Calculations on the homogeneous gas-phase protolytic reaction between SiCl3F and HCl producing SiCl4 and HF with ωB97M-V//ωB97X-D3(BJ) yield a κ_Eckart (highest TS, 100 °C) of 1.5, a κ_Eckart (highest TS, 200 °C) of 1.3, a κ_Eckart (highest TS, 300 °C) of 1.2 and a κ_Eckart (highest TS, 400 °C) of 1.1.
With ωB97M-V//ωB97X-D3(BJ), we obtain for the gas-phase protolysis Ni(CH2CHCH2)2 + PH3 → Ni(CH2CHCH2)(PH2) + CH3CHCH2 a κ_Eckart (highest TS, 100 °C) of 2.2, a κ_Eckart (highest TS, 200 °C) of 1.6, a κ_Eckart (highest TS, 300 °C) of 1.4 and a κ_Eckart (highest TS, 400 °C) of 1.3.
Calculations on the gas-phase ligand-exchange reaction SiF4 + TiCl4 → SiClF3 + TiCl3F with ωB97M-V//ωB97X-D3(BJ) yield a κ_Eckart (highest TS, 100 °C) of 1, a κ_Eckart (highest TS, 200 °C) of 1, a κ_Eckart (highest TS, 300 °C) of 1 and a κ_Eckart (highest TS, 400 °C) of 1.
Calculations on the gas-phase addition WOF4 + HBr → W(OH)BrF4 with ωB97M-V//ωB97X-D3(BJ) yield a κ_Eckart (highest TS, 100 °C) of 2.2, a κ_Eckart (highest TS, 200 °C) of 1.6, a κ_Eckart (highest TS, 300 °C) of 1.4 and a κ_Eckart (highest TS, 400 °C) of 1.3.
With ωB97M-V//ωB97X-D3(BJ) (ωB97X-V for some structures), we obtain for the gas-phase oxygen transfer MoCp(CO)(NO) + N2O → MoOCp(CO)(NO) + N2 a κ_Eckart (highest TS, 100 °C) of 1, a κ_Eckart (highest TS, 200 °C) of 1, a κ_Eckart (highest TS, 300 °C) of 1 and a κ_Eckart (highest TS, 400 °C) of 1.
With ωB97M-V//ωB97X-D3(BJ), we obtain for the homogeneous gas-phase protolytic reaction between W(NH2)Cl4 and NH3 producing W(NH2)2Cl3 and HCl a κ_Eckart (highest TS, 100 °C) of 1, a κ_Eckart (highest TS, 200 °C) of 1, a κ_Eckart (highest TS, 300 °C) of 1 and a κ_Eckart (highest TS, 400 °C) of 1.
Calculations on the vapor-phase conversion of IrH(PF3)3 into IrH2(NH2)(PF3)3 via NH3 oxidative addition with ωB97M-V//ωB97X-D3(BJ) yield a ratio of the Eckart tunneling-corrected to the uncorrected rate constant at 100 °C (highest TS, singlet pathway) of 1, a ratio of the Eckart tunneling-corrected to the uncorrected rate constant at 200 °C (highest TS, singlet pathway) of 1, a ratio of the Eckart tunneling-corrected to the uncorrected rate constant at 300 °C (highest TS, singlet pathway) of 1 and a ratio of the Eckart tunneling-corrected to the uncorrected rate constant at 400 °C (highest TS, singlet pathway) of 1.
Calculations on Ta(N(CH3)2)5(g) + H(g) → Ta(CH3NCH2)(N(CH3)2)4(g) + H2(g) with ωB97M-V//ωB97X-D3(BJ) yield a κ_Eckart (highest TS, 100 °C) of 1.9, a κ_Eckart (highest TS, 200 °C) of 1.5, a κ_Eckart (highest TS, 300 °C) of 1.3 and a κ_Eckart (highest TS, 400 °C) of 1.2.
Calculations on Sn(CH3)4 + SiCl2 → Sn(SiCl2CH3)(CH3)3 (insertion, gas phase) with ωB97M-V//ωB97X-D3(BJ) yield a κ_Eckart (highest TS, 100 °C) of 1.1, a κ_Eckart (highest TS, 200 °C) of 1, a κ_Eckart (highest TS, 300 °C) of 1 and a κ_Eckart (highest TS, 400 °C) of 1.
Calculations on the homogeneous gas-phase protolytic reaction between Si(CH3)(OH)3 and H2O producing Si(OH)4 and CH4 with ωB97M-V//ωB97X-D3(BJ) yield a κ_Eckart (highest TS, 100 °C) of 3.2, a κ_Eckart (highest TS, 200 °C) of 1.9, a κ_Eckart (highest TS, 300 °C) of 1.5 and a κ_Eckart (highest TS, 400 °C) of 1.4.
Calculations on the gas-phase oxidative addition Cu(acac) + N2H4 → Cu(acac)(NH2)2 (acac: acetylacetonate) with ωB97M-V//ωB97X-D3(BJ) (remark: spin-contaminated) yield a κ_Eckart (highest TS, 100 °C) of 1.5, a κ_Eckart (highest TS, 200 °C) of 1.3, a κ_Eckart (highest TS, 300 °C) of 1.2 and a κ_Eckart (highest TS, 400 °C) of 1.1.
With ωB97M-V//ωB97X-D3(BJ), we obtain for the homogeneous gas-phase protolytic reaction between AlH(C2H5)2 and H2 producing AlH2(C2H5) and C2H6 a κ_Eckart (highest TS, 100 °C) of 4.5, a κ_Eckart (highest TS, 200 °C) of 2.3, a κ_Eckart (highest TS, 300 °C) of 1.7 and a κ_Eckart (highest TS, 400 °C) of 1.5.